[HSE06@PBE] In2ClBr [Amm2], sheet, 3 layers (remark: doubtful): ionization energy = 4.76 eV